First-principles data

With DFT-HSE06, we obtain for In4KRb3P4H4 [R3m] a mass density of 3.706 g/cm3, a mean NN distance of 2.250 Å, a cell length a of 8.387 Å, a lattice constant c of 19.48 Å and a mean distance between the phosphorus site and the 3 closest atoms of 2.572 Å.
With DFT-PBEsol, we obtain for FeCuS3 [R-3] a mass density of 4.862 g/cm3, a mean NN distance of 2.200 Å, a cell length a of 5.790 Å, a lattice constant c of 15.21 Å and a mean distance between the sulfur site and the 4 closest atoms of 2.305 Å.
With DFT-HSE06, we obtain for AgLiSc2S4 [Ima2] a mass density of 3.679 g/cm3, a mean NN distance of 2.496 Å, a cell length a of 8.917 Å, a b-axis length of 8.901 Å, a lattice constant c of 7.573 Å and a mean distance between the sulfur site and the 5 closest atoms of 2.568 Å.
Calculations on TiMoN2 [R-3m] with DFT-r2SCAN yield a mass density of 7.286 g/cm3, a mean NN distance of 2.115 Å, a cell length a of 2.997 Å, a lattice constant c of 15.10 Å and a mean distance between the molybdenum site and the 6 closest atoms of 2.191 Å.